HgZn2CdSe3Te [Cm] / LDA (remark: doubtful: it includes the strain energy of another functional's geometry) / ΔHf -0.42 eV atom⁻¹
Be2PbSnSeTe3 [Pm] / HSE06 / ΔHf -0.35 eV atom⁻¹
titanium aluminide [P4/mmm] / HSE06 (remark: doubtful: it includes the strain energy of another functional's geometry) / ΔHf -0.11 eV atom⁻¹; vs observed: TiAl (L10 (γ), P4/mmm): formation enthalpy = -75.3 kJ/mol (298 K)
Cu5Co [Cmmm] / r2SCAN+rVV10 / ΔHf 0.08 eV atom⁻¹